Calculations on Tl2BiSbSe4 in Imma with r²SCAN+rVV10 yield a Bader partial charge averaged over Tl sites of 0.54 e, a Bader partial charge averaged over Bi sites of 1.11 e, a Bader partial charge averaged over Sb sites of 0.99 e and a Bader partial charge averaged over Se sites of -0.80 e. Calculations on Ti4Fe2Si5 in Ibam with r²SCAN yield a Bader partial charge averaged over Ti sites of 1.22 e, a Bader partial charge averaged over Fe sites of 0.02 e and a Bader partial charge averaged over Si sites of -0.98 e. With r²SCAN+U, we obtain for ZnV2O4 in P1 a Bader partial charge averaged over Zn sites of 1.36 e, a Bader partial charge averaged over V sites of 1.93 e and a Bader partial charge averaged over O sites of -1.30 e. Calculations on Sc3Co in Pnma with r²SCAN yield a Bader partial charge averaged over Co sites of -2.99 e. Calculations on Ba8In2P in C2/m with r²SCAN yield a Bader partial charge averaged over Ba sites of 0.78 e, a Bader partial charge averaged over In sites of -2.03 e and a Bader partial charge averaged over P sites of -1.95 e. With r²SCAN, we obtain for PtSiSb in Pbca a Bader partial charge averaged over Pt sites of -1.28 e, a Bader partial charge averaged over Si sites of 0.93 e and a Bader partial charge averaged over Sb sites of 0.36 e. Calculations on RaMgGe in P4/nmm with r²SCAN yield a Bader partial charge averaged over Ra sites of 1.14 e, a Bader partial charge averaged over Mg sites of 1.46 e and a Bader partial charge averaged over Ge sites of -2.60 e. Calculations on BaPdAg2Ga4 in R-3m with r²SCAN yield a Bader partial charge averaged over Ba sites of 1.23 e, a Bader partial charge averaged over Pd sites of -0.63 e, a Bader partial charge averaged over Ag sites of -0.45 e and a Bader partial charge averaged over Ga sites of 0.07 e. Calculations on CrZnAl2 in P4/mmm with r²SCAN yield a Bader partial charge averaged over Cr sites of 0.07 e, a Bader partial charge averaged over Zn sites of -0.81 e and a Bader partial charge averaged over Al sites of 0.37 e. With r²SCAN, we obtain for BiNiSe in Pmn21 a Bader partial charge averaged over Bi sites of 0.49 e, a Bader partial charge averaged over Ni sites of 0.12 e and a Bader partial charge averaged over Se sites of -0.61 e. With r²SCAN+rVV10, we obtain for SiSF2 in Pnna a Bader partial charge averaged over Si sites of 3.09 e, a Bader partial charge averaged over S sites of -1.36 e and a Bader partial charge averaged over F sites of -0.86 e. With r²SCAN, we obtain for V3WCr in C2/m a Bader partial charge averaged over V sites of 0.28 e, a Bader partial charge averaged over W sites of -0.67 e and a Bader partial charge averaged over Cr sites of -0.18 e. With r²SCAN, we obtain for VCrNi6 in Pmm2 a Bader partial charge averaged over V sites of 1.16 e, a Bader partial charge averaged over Cr sites of 0.86 e and a Bader partial charge averaged over Ni sites of -0.34 e. With r²SCAN, we obtain for Mg2IrZn6 in P42/mnm a Bader partial charge averaged over Mg sites of 1.60 e, a Bader partial charge averaged over Ir sites of -1.66 e and a Bader partial charge averaged over Zn sites of -0.26 e. Calculations on KNaO in P4/nmm with r²SCAN yield a Bader partial charge averaged over K sites of 0.77 e, a Bader partial charge averaged over Na sites of 0.82 e and a Bader partial charge averaged over O sites of -1.59 e. With r²SCAN, we obtain for Ho3CuSnS7 in P63 a Bader partial charge averaged over Ho sites of 1.99 e, a Bader partial charge averaged over Cu sites of 0.38 e, a Bader partial charge averaged over Sn sites of 1.62 e and a Bader partial charge averaged over S sites of -1.14 e.